Compound & Symmetry & Method & Remark & E_form [eV per atom] \\
\hline
In4GaSb5 & Imm2 & SCAN+rVV10 & doubtful: it includes the strain energy of another functional's geometry & -0.14 \\